First-principles data

compound & symmetry & system & method & result \\
\hline
tantalum aluminum carbide (Ta3AlC2) & P63/mmc, #194 & - & MS2 & density of states within about 0.4 eV of the Fermi energy 0.183 states/eV per atom \\
Ta2AlC MAX phase & - & lead-on-tantalum substitution, substitution level 1/16 & DFT-PBEsol & density of states within about 0.4 eV of the Fermi energy 0.347 states/eV per atom \\
scandium iridium phosphide (Sc2Ir5P2) & P4/mmm, #123 & platinum-on-iridium substitution (14-fold site), substitution level 1/20 & DFT-r2SCAN & density of states within about 0.4 eV of the Fermi energy 0.318 states/eV per atom \\
manganese cobalt boride (Mn2Co21B6) & Fm-3m, #225 & carbon-on-boron substitution, substitution level 1/6 & DFT-PBEsol & density of states within about 0.4 eV of the Fermi energy 1.215 states/eV per atom; spin polarization P close to the Fermi level -17.87 %; net spin magnetic moment per cell 24.64 μ_B; largest on-site spin moment 2.446 μ_B \\
yttrium iron iridium phosphide (Y2FeIr4P3) & P-4m2, #115 & - & N12 & density of states within about 0.4 eV of the Fermi energy 0.420 states/eV per atom; spin polarization P close to the Fermi level 3.08 %; largest on-site spin moment 2.212 μ_B \\
Pt2PdGe & Fmmm & Ag substituting for Pt (13-fold site), 1 in 16 & optB88-vdW & density of states within about 0.4 eV of the Fermi energy 0.329 states/eV per atom \\
calcium aluminum silicide (Ca2Al3Si4) & P21, #4 & magnesium-on-calcium substitution (site 1 of 2), substitution level 1/8 & DFT-HSE06 & density of states within about 0.4 eV of the Fermi energy 0.279 states/eV per atom \\
intermetallic TaW6Al & P4/mmm, #123 & neutral missing tungsten atom (site 1 of 3), cell size N_atoms = 32 & DFT-PBEsol & density of states within about 0.4 eV of the Fermi energy 0.710 states/eV per atom \\
lanthanum iridium oxide (La3IrO7) & Cmcm, #63 & rhodium-on-iridium substitution, substitution level 1/4 & DFT-r2SCAN & density of states within about 0.4 eV of the Fermi energy 0.220 states/eV per atom; spin polarization P close to the Fermi level -79.51 %; net spin magnetic moment per cell 8 μ_B; largest on-site spin moment 1.084 μ_B \\
tin germanide (Sn5Ge7) & P2, #3 & neutral missing tin atom (site 4 of 4), cell size N_atoms = 24 & TPSS & density of states within about 0.4 eV of the Fermi energy 0.266 states/eV per atom \\
hP16-WB3 & - & oxygen-on-boron substitution, substitution level 1/36 & DFT-PBEsol & density of states within about 0.4 eV of the Fermi energy 0.138 states/eV per atom \\
TiNbWAl5 & P4/mmm & Re substituting for W, 1 in 4 & WC & density of states within about 0.4 eV of the Fermi energy 0.611 states/eV per atom \\
intermetallic Ag3Sn & I4/mmm, #139 & neutral missing silver atom (site 1 of 2), cell size N_atoms = 32 & DFT-r2SCAN & density of states within about 0.4 eV of the Fermi energy 0.257 states/eV per atom \\
intermetallic Nb4Mn5Al & P4/mmm, #123 & neutral missing niobium atom (14-fold site), cell size N_atoms = 40 & DFT-PBEsol & density of states within about 0.4 eV of the Fermi energy 0.816 states/eV per atom; spin polarization P close to the Fermi level -30.63 %; net spin magnetic moment per cell 10.82 μ_B; largest on-site spin moment 2.147 μ_B \\
intermetallic Sr2Ag3AlSn4 & P-4m2, #115 & neutral missing silver atom (5-fold site), cell size N_atoms = 30 & DFT-PBEsol & density of states within about 0.4 eV of the Fermi energy 0.318 states/eV per atom \\
Ba3Rh7B2 & C2/m & - & DFT-HSE06 & density of states within about 0.4 eV of the Fermi energy 0.451 states/eV per atom \\